Simulation summary

DFT (r2SCAN) run on trigonal Pt2Al3 [P-3m1], freestanding 1.9-nm-thick (10-10)-oriented thin film, 16-layer slab, Al-terminated on both sides (remark: not checked against measurements) finished: excess energy over the bulk crystal (0 K, surplus atoms referred to Al metal) = 0.144 eV/atom, excess energy per nominal surface area (0 K, surplus atoms referred to Al metal) = 1.37 J/m²
PBEsol ΔSCF on HSE06 geometries run on a-Al2O3-coated a-InGa3Zn2O8, Zn atom (bonded to 4 O at 1.89 to 2.02 Å; 2.6 Å from the defect's centre; 5.6 Å into the amorphous InGa3Zn2O8 from the interface) at an O vacancy (charge +2; 6.5 Å into the amorphous InGa3Zn2O8 from the interface) in a stack (remark: atoms' shifts narrowly missed their lab check; one small model of the interface; includes a wider rearrangement of the stack; atoms move off their sites) finished: core-level Zn 2p binding-energy shift (relative to the same atom without the defect) = 0.72 eV, initial-state part of the Zn 2p shift (relative to the same atom without the defect) = 0.89 eV, final-state (screening) part of the Zn 2p shift (relative to the same atom without the defect) = -0.17 eV
rev-vdW-DF2 run on surface reaction AlH(CH3)2* → Al(CH3)2* + H* on aluminum-terminated Al3Ti(110) precovered with 3.6 CH3CH(CH3)O/nm², surface cell area 1.4 nm² (remark: this method missed its lab check on clean surfaces' barriers; the layer rearranges into a higher form than its reference, and a lower one may exist; the barrier may be too low, as DFT didn't follow the whole path) finished: energy of the transition state relative to the gas-phase reactant = 0.10 eV
PBE0-D3(BJ) on r2SCAN+rVV10 geometries run on densified vitreous SiO2, reaction Si-O + HCl → Si-Cl + H-O of one molecule with one Si-O bond, single typical site: bond length 1.62 Å, Si under attack with 4 O neighbors, departing O with 2 Si neighbors and a bond angle of 139° (remark: the same calculation in r2SCAN+rVV10 missed its lab check on reaction energies; the glass is a bond-switching model; the attacked bond doesn't fully break) finished: reaction energy (from the free gas and the empty glass, negative if favourable) = 1.90 eV
r2SCAN on HSE06 geometries run on 4H-SiC [P6_3mc], substitutional osmium on the silicon site (Os(Si)), 4H polytype, charge +1, spin 1/2, on the quasi-cubic site of Si, about Cs symmetry, nucleus: Si with 4 C at 1.87 to 1.91 Å, 3.09 Å from the atom with the most spin, mean of 2 alike finished: net spin on the atom (in its Voronoi cell) = 0.019 electrons
r2SCAN + spin-orbit coupling + Boltzmann transport run on Lu2Ni2Al [Immm] (remark: the same calculation in r2SCAN missed its lab check) finished: phonon-limited resistivity at 373 K (along a) = 13.9 μΩ cm, phonon-limited resistivity at 373 K (along b) = 59.7 μΩ cm, phonon-limited resistivity at 373 K (along c) = 30.1 μΩ cm, phonon-limited resistivity at 373 K (averaged over directions) = 24.6 μΩ cm
r2SCAN+rVV10 run on β-Si3N4(0001) (NH2: 6.0 nm⁻², NH: 6.0 nm⁻²), band of the N-H stretch of weakly hydrogen-bonded NH2 bonded to Hf and Si (the lower in wavenumber of 2 such; one mode per cell) at the reacting site after the step N-H* + HfBr4 → N-HfBr3* + HBr, cell area 1.5 nm² (remark: such values missed their lab check in r2SCAN+rVV10; the product may have lower forms; rough for a hydrogen-bonded group) finished: anharmonic wavenumber (Morse estimate) = 3137 cm-1
r2SCAN on HSE06 geometries run on w-AlN, substitutional hafnium on the aluminum site (Hf(Al)), charge -1, spin 1, about Cs symmetry, nucleus: Al with 4 N at 1.90 to 1.94 Å, 2.9 Å from the atom with the most spin, mean of 2 alike (remark: the ground state is unsure) finished: quadrupole coupling eQVzz/h of ²⁷Al = -3.42 MHz, net spin on the atom (in its Voronoi cell) = 0.153 electrons
LAK on r2SCAN geometries run on In-Ga-Zn oxide (amorphous, 1:3:2 metal atomic ratio), O vacancy (charge +1) (remark: not checked against measurements; a learned potential made the glass; such forms are almost never the stable ones; some sites may ionize in a larger cell) finished: standard deviation of the whole ESR pattern from In, Ga and H hyperfine splittings (mean over 36 sites) = 146.7 mT, standard deviation of the whole ESR pattern from In, Ga and H hyperfine splittings (lowest of 36 sites) = 33.5 mT, standard deviation of the whole ESR pattern from In, Ga and H hyperfine splittings (highest of 36 sites) = 486.4 mT, scatter (1σ) of the standard deviation of the whole ESR pattern from In, Ga and H hyperfine splittings (over 36 sites) = 134.0 mT
RPBE on r2SCAN+rVV10 geometries run on lone Ga adatom on a suspended 1T-PtSe2 sheet, one layer thick, with a single Pt vacancy (remark: the same calculation in r2SCAN+rVV10 missed its lab check) finished: energy relative to the free atom (at the transition state for passing through) = -1.39 eV, energy relative to an adatom on the pristine sheet (at the transition state for passing through) = -0.18 eV
RPBE on r2SCAN geometries run on clean Ge(100)-p(2×2) with buckled dimers, one impact of a neutral 25 eV Ar atom, perpendicular incidence, path 1.00 Å from one Ge lying 1.6 Å below the top and 1.57 Å from a second Ge lying 3.0 Å below the top, slab temperature 0 K, at the time of largest force on the projectile (remark: not checked against measurements; one trajectory, not a mean) finished: potential energy (relative to the slab at rest and the projectile far away) = 11.70 eV
PBEsol on r2SCAN geometries run on cubic Mo3Al [Pm-3n], substitutional chromium on the molybdenum site (Cr(Mo)), chemical-potential range limited by precipitation of the pure elements or by vacancies forming spontaneously, without other compounds as competing phases (remark: not checked against measurements) finished: solution energy (Mo-rich, Cr from bulk Cr) = 0.47 eV, solution energy (Al-rich, Cr from bulk Cr) = 0.15 eV
r2SCAN with semicore states run on gallium zinc oxide (amorphous, 2 Ga per 1 Zn), Ga atom (bonded to 4 O at 1.79 to 1.89 Å), sample 7, generated by quenching, no defect introduced (remark: such values missed their lab check; a learned potential made the glass) finished: quadrupole coupling C_Q of ⁷¹Ga = -15.3 MHz
TASK run on C_3≡C• dangling bond near the interface of SiO2 on diamond(111), 0.9 Å into the diamond from interface 2 (remark: one site in one model; the same calculation in HSE06 failed its lab check on Si and SiC) finished: effective correlation energy U (charge 0) = 2.95 eV
DD-PBE0 on HSE06 geometries run on theta-Al2O3 [C2/m], fluorine–hydrogen complex (F(O)–H(i)), charge +1, spin 1/2, on the O site with 3 Al at a mean 1.83 Å, about C1 symmetry, nucleus: Al with 3 O at 1.73 to 1.77 Å, 1 F at 1.86 Å and 1 H at 1.98 Å, 1.98 Å from the atom with the most spin (remark: this charge is never the stable one; the isotropic part lacks core polarization) finished: isotropic ²⁷Al hyperfine coupling a = 50.4 MHz, axial ²⁷Al hyperfine coupling b (A∥ = a + 2b) = 10.7 MHz
G0W0@ωB97X-D3(BJ)//ωB97X-D3(BJ) run on gaseous SiF3(OiPr), name: trifluoro(isopropoxy)silane finished: binding energy of occupied level 1 (counted from the highest, with levels of like energy grouped) = 11.8 eV, binding energy of occupied level 2 (counted from the highest, with levels of like energy grouped) = 12.3 eV, binding energy of occupied level 3 (counted from the highest, with levels of like energy grouped) = 13.6 eV, binding energy of occupied level 4 (counted from the highest, with levels of like energy grouped) = 14.1 eV, binding energy of occupied level 5 (counted from the highest, with levels of like energy grouped) = 14.2 eV, binding energy of occupied level 6 (counted from the highest, with levels of like energy grouped) = 14.4 eV
rev-vdW-DF2 on r2SCAN+rVV10 geometries run on Ta2O5 glass, reaction Ta-O + CH3OH → Ta-OCH3 + H-O of one molecule with one Ta-O bond, one bond chosen as representative, 2.03 Å long, coordination 6 O at the attacked Ta and 3 Ta at the leaving O, angles to the bond at that O 130° and 135° (remark: not checked against measurements; a learned potential made the glass; other bonds change too; the search is unsure in glasses with a metal) finished: energy of the molecule beside the bond before it reacts (relative to the free gas and the empty glass) = 0.67 eV
RPBE run on lateral Co diffusion within the coincidence-lattice interface of Rh(111) on Ti-terminated TiN(111), commensurate 16:13 interface supercell, rotated 13.9°, TiN strained -0.4%/-0.4% (remark: the same calculation in r2SCAN missed its lab check; an idealized interface) finished: activation energy including any defect formation (along [-101]) = 2.94 eV, activation energy including any defect formation (along [1-21]) = 2.94 eV, activation energy in the easiest direction minus the bulk's = -0.27 eV, activation energy in the easiest direction minus the bulk's, plus the segregation energy = -0.31 eV
hybrid DFT (HSE06) run on silicon vacancy close to the interface between a SiO2 overlayer and 4H-SiC(11-20), interface 1, 2.3 Å deep in SiC (4H polytype), site with C coordination number 4 (remark: one site in one model; this method missed its lab check) finished: isotropic C-13 hyperfine coupling of the atom with the most spin (charge state -3) = 133.4 MHz
RPBE run on fcc Au, carbon interstitial (C(i)), lowest-energy structure on the migration pathway (remark: the same calculation in PBEsol missed its lab check) finished: isotropic principal value of the elastic dipole (positive if it expands the crystal) = 11.1 eV
optB88-vdW//rev-vdW-DF2 run on decomposition of surface-bound (CH3)2NNH2 to surface-bound CH3N(CH2)NH2 and H on Ir(111) with 7.8 coadsorbed NH per nm², surface cell area 1.03 nm² (remark: the same calculation in rev-vdW-DF2 missed its lab check on clean surfaces' barriers; the layer has a lower arrangement that the search missed; it binds differently on the clean surface) finished: energy of the transition state less that on the clean surface, both relative to the gas = 1.71 eV
B3LYP-D4/C-PCM run on fourth transition state in the aqueous cleavage of the Si-O bond of SiF3-OSi(NH2)3 (a cluster model of silicon oxynitride) by H3PO4, 3 further explicit waters, etchant at 1 mol/L, associative path; at this point: H transfer finished: Si-O distance (bond to the leaving group) = 1.888 Å, magnitude of the imaginary frequency = 569 cm-1
PBEsol on r2SCAN geometries run on tetragonal Ta [P4_2/mnm], Pd(i) diffusion (remark: the same calculation in r2SCAN missed its lab check) finished: energy of the highest saddle above the substitutional guest = 4.49 eV
LAK on r2SCAN geometries run on cubic SrTiO3 (Pm-3m) with Y on 6.25% of the Sr sites (1.0×10²¹ cm⁻³), periodic array of neutral dopants, at the undoped r2SCAN lattice, no spin-orbit coupling (remark: the same calculation in HSE06 missed its lab check; forms that distort the whole host were lower) finished: calculated change in the band gap (undoped host with as many electrons in jellium) = 0.090 eV, optical effective mass (undoped host with as many electrons in jellium) = 0.772 m_e, unscreened plasma energy (undoped host with as many electrons in jellium) = 1.37 eV
DFT (PBEsol) run on cubic W [Im-3m], randomly distributed substitutional In on W sites, 12.0 for every 100 atomic sites of the perfect crystal finished: root-mean-square displacement of the atoms from their lattice sites = 0.08 Å, largest principal strain against the perfect crystal at equal volume (in any cell, uncertain by up to 2 points) = 0.1 %
harmonic transition-state theory on r2SCAN+rVV10//rev-vdW-DF2 run on SiHCl3* → SiHCl2* + Cl* step on CsCl-type RuSi(110) with Ru/Si termination and a CO precoverage of 6.2 nm⁻², surface cell area 0.97 nm² (remark: the same calculation in rev-vdW-DF2 missed its lab check on clean surfaces' barriers; DFT didn't follow the whole path) finished: log10 of the forward rate constant in s⁻¹ (200 °C) = -2.2, log10 of the forward rate constant in s⁻¹ (300 °C) = 0.1, log10 of the forward rate constant in s⁻¹ (400 °C) = 1.8, log10 of the reaction probability per collision from the gas (300 °C, if the layer doesn't block it) = -10.5
optB88-vdW on rev-vdW-DF2 geometries run on bare tetragonal SrTiO3(001), SrO-ended, ordered monolayer of the phosphonic acid C8H19O3P (R-PO(OH)2 → RPO3H* + H*, R = octyl, H* on a surface anion), 4.95 molecules/nm², 3 per cell (remark: this kind of calculation missed its lab check; such changes were mostly too negative) finished: change in work function on coating (the step in the vacuum level, with no band bending) = 1.76 eV
LC-ωPBE-D3(BJ)/SMD//B3LYP-D4 run on H2PO4⁻-assisted Si–O hydrolysis step in the aqueous etching of SiO2 (modeled by the Si(OSiH3)3-OH cluster), 3 additional explicit water molecules, 1 M etchant, associative mechanism (remark: this method missed its lab check; the change with temperature is unreliable) finished: log10 of the Eyring rate per bond in s⁻¹ (80 °C, 1 mol/L of etchant) = 2.4, log10 of the Eyring rate per bond in s⁻¹ (160 °C, 1 mol/L of etchant) = 2.4
DFT (PBEsol) run on Sc-doped SrZrO3 perovskite with 1 Sc on Zr sites and 1 interstitial hydrogen per 8 f.u., lowest-energy configuration found, zero stress, space group P1, pseudocubic axes with a ≤ b ≤ c (remark: not checked against measurements; includes local shifts around the defects) finished: mean polar displacement of Zr along a = 0.008 Å, mean polar displacement of Zr along b = 0.004 Å, mean polar displacement of Zr along c = 0.018 Å
rev-vdW-DF2 run on C2H5 adsorbed on Rh(111) precovered with 1.9 (Cp) per nm², 1.57 nm² cell finished: net Bader charge on the adsorbate = -0.15 e, work function change on adsorption = -0.04 eV, highest harmonic wavenumber of the adsorbate = 2954 cm-1
rev-vdW-DF2 with HSE06 band edges run on LiNbO3-type LiTaO3, substitutional scandium on the tantalum site (Sc(Ta)), using elemental reference phases for the atomic chemical potentials (remark: not checked against measurements) finished: formation energy with Fermi level in mid gap = 1.02 eV, most stable charge with Fermi level in mid gap = -2 e
r2SCAN+rVV10 run on parallel bilayer of GaSe-type AlSe on HfSe2 with its upper layer shifted 5/6 of the cell's long diagonal from AbC CaaC stacking, sites lettered bottom to top, anions in capitals, strained to a common lattice, AbC AbbA at 1/3 (remark: not checked against measurements) finished: energy relative to AbC AbbA stacking = 45.81 meV per unit cell, interlayer spacing between the facing atomic planes = 3.597 Å, electrostatic potential step (vacuum above minus below) = 85.8 mV